Simulation summary

## In3AlAs4 (space group P-43m), La on Al's site, an ordered alloy
DD-RSH-CAM results
distance from the La atom to its nearest neighbour, As (charge 0): 2.86 Å
displacement of the La atom from the lattice site (charge 0): 0.08 Å